Simulation summary

formula; symmetry; case; method; remark; initial-state N 1s binding-energy shift from the perfect crystal (one atom 1.1 Å from the defect's centre) [eV]; initial-state N 1s binding-energy shift from the perfect crystal (mean over 2 atoms 2.4 Å from the defect's centre) [eV]; initial-state N 1s binding-energy shift from the perfect crystal (one atom 2.5 Å from the defect's centre) [eV]; initial-state N 1s binding-energy shift from the perfect crystal (one atom 2.6 Å from the defect's centre) [eV]; initial-state N 1s binding-energy shift from the perfect crystal (one atom 3.2 Å from the defect's centre) [eV]; initial-state N 1s binding-energy shift from the perfect crystal (one atom 3.4 Å from the defect's centre) [eV]
wurtzite AlN; P63mc; Si on Al's site next to Zn on Al's site, charge 0; DFT (r2SCAN); such values missed their lab check; 0.35; 0.79; -0.48; -0.38; 0.76; -0.47